First-principles data

Sr2IrGe [Amm2], (010) surface, 11.8 Å film by HSE06 (remark: doubtful: it includes the strain energy of another functional's geometry) -> surface energy 0.81 J/m2
BaAg3Sb2 [C2/m], (110) facet, 13.2 Å film by r2SCAN -> surface energy 0.59 J/m2
YZrGe [P4/nmm], (100) surface, 8.3 Å film by PET-MAD-S 1.6 (machine-learned potential) -> surface energy 1.58 J/m2
IrCo [P-6m2], (11-20) surface, 7.9 Å film by r²SCAN+rVV10 -> surface energy 3.16 J/m2
Nb5W3 [P4/mmm], (110) facet, 11.4 Å film by rev-vdW-DF2 (remark: doubtful: it includes the strain energy of another functional's geometry) -> surface energy 2.81 J/m2
Fr5AuBr4 [I4/mmm], (100) facet, 10.3 Å film by PBEsol -> surface energy 0.17 J/m2
BaCaZnAs2 [Cmc21], (110) surface, 12.5 Å film by HSEsol (remark: doubtful: it includes the strain energy of another functional's geometry) -> surface energy 0.94 J/m2
MgCdZnS3 [P6_3mc], (10-10) facet, 3.4 Å film by LDA (remark: doubtful: it includes the strain energy of another functional's geometry) -> surface energy 0.77 J/m2
Pd4Ge [Cmmm], (100) facet, 8.0 Å film by PBEsol -> surface energy 1.49 J/m2
Tl2RuCl2Br4 [C2/m], (110) surface, 17.0 Å film by r2SCAN -> surface energy 0.08 J/m2
HfTiSi [Pnma], (010) facet, 3.6 Å film by optB88-vdW (remark: doubtful: it includes the strain energy of another functional's geometry) -> surface energy 2.27 J/m2
LaSc2Ga4 [Immm], (001) facet, 8.8 Å film by vdW-DF-C09 (remark: doubtful: it includes the strain energy of another functional's geometry) -> surface energy 1.20 J/m2
RuSeTe [P2_1/c], (100) facet, 12.3 Å film by HSE06 -> surface energy 0.89 J/m2
V3Mo3Si2 [R32], (10-10) facet, 7.8 Å film by HSE06 (remark: doubtful: it includes the strain energy of another functional's geometry) -> surface energy 3.07 J/m2
LuCrO4 [I41/amd], (110) surface, 4.9 Å film by MACE-MPA-0 (machine-learned potential) -> surface energy 0.78 J/m2
Ba3SiI2 [Fddd], (010) surface, 3.5 Å film by r²SCAN+rVV10+SOC (remark: doubtful: it includes the strain energy of another functional's geometry) -> surface energy 0.40 J/m2